Calculated properties

compound  space group  system  functional  remark  result
gas-phase reaction Ti(NMe2)2 → Ti(NMe2) + NMe2  -  -  r2SCAN-D4//PBE0-D3(BJ)  not checked against measurements  enthalpy of bond dissociation at 298 K 337.0 kJ/mol
beta-Si$_3$N$_4$ (0001) (clean surface)  -  surface N atom (bonded to H and 2 Si; 0.3 Å below the adsorbate-free surface's top heavy atom) beside reacted MeOH (split into CH3O (on Si) and H (on N)), adsorbed at a surface density of 0.67 × 10¹⁴ per cm²  r2SCAN on r2SCAN+rVV10 geometries  the surface is metastable, as it has a lower form; other products may be lower  ground-state q$_{Bader}$(N) -1.97 e; Bader atomic charge q(N) in the core-hole final state, hole charge counted -1.56 e
zirconium disilicide (ZrSi$_2$)  No. 63  silicon-site aluminum, Wyckoff 4c site of Si, shortest interatomic distance 2.39 Å (to Si)  DFT (PBEsol)  not checked against measurements  formation energy relative to the most stable Al site in the extreme Zr-rich limit, where a native defect has zero formation energy 0.30 eV; formation energy relative to the most stable Al site in the extreme Si-rich limit, where a native defect has zero formation energy 0.75 eV; relative formation energy of Al (most stable site = 0) at chemical potentials midway between the two limits 0.30 eV
copper (Cu)  No. 225  freestanding 0.72-nm-thick (100)-oriented thin film, 4 atomic layers thick, top surface covered by an ordered hydrogen overlayer at 7.8 atoms nm⁻², T = 300 K, current ∥ [011]  RPBE on rescaled r2SCAN geometries  not checked against measurements  ballistic Landauer conductance per width 5.64 G₀/nm; ballistic conductance per unit cross-sectional area 0.595 ×10¹⁵ S/m²; ballistic G/A as a fraction of the bulk value 0.532; conductivity relative to bulk at the same constant relaxation time 0.343; ballistic conductance ratio G/G$_{clean}$ (same crystallographic direction) 0.528
single P_Al defect 5.4 Å beneath the Al-terminated Al$_3$Ti(110) surface  -  -  rev-vdW-DF2  -  height of the phosphorus atom over the uppermost atoms of the pristine surface -5.37 angstrom; displacement Δr of P from its nominal lattice site 0.02 angstrom; shortest P–Al distance 2.67 angstrom; shortest P–Ti distance 2.76 angstrom; q$_{Bader}$(P) -1.69 e; max. host atom displacement 0.10 angstrom
a-Ga-Zn-O (cation ratio Ga:Zn = 2:1)  -  Ga atom (bonded to 5 O; 3.91 Å from the defect) at interstitial H (charge +1; as a hydroxyl; nearest metals Zn at 2.2 Å, Zn at 2.4 Å, Zn at 2.5 Å, Ga at 2.7 Å and Zn at 2.9 Å)  r2SCAN meta-GGA  not checked against measurements; a learned potential made the glass; without the cell's charged background, about 0.2 eV higher per unit of positive charge; with the core hole its sign may differ  initial-state Ga 1s binding energy relative to the average for gallium in the defect-free film -0.35 eV; ΔE$_B$(Ga 1s, initial state) with respect to the same site in the defect-free cell 0.08 eV
adsorbate-free (111) surface of CoSi$_2$ with Si/Co/Si as its top three atomic layers  -  surface Si atom (bonded to H, 3 Co and 3 Si; level with the adsorbate-free surface's top heavy atom) beside reacted SiHMe3 (split into C3H9Si (on Co) and H (on Co and Si)), adsorbed at a surface density of 0.91 × 10¹⁴ per cm²  r2SCAN on r2SCAN+rVV10 geometries  other products may be lower  ground-state q$_{Bader}$(Si) 0.89 e; Bader atomic charge q(Si) in the core-hole final state, hole charge counted -0.18 e
TaN  P-6m2  Ru migration by the vacancy mechanism, on Ta's site, paired with a vacancy of Ta  r2SCAN meta-GGA  not checked against measurements  vacancy–solute binding energy, positive for attraction 1.22 eV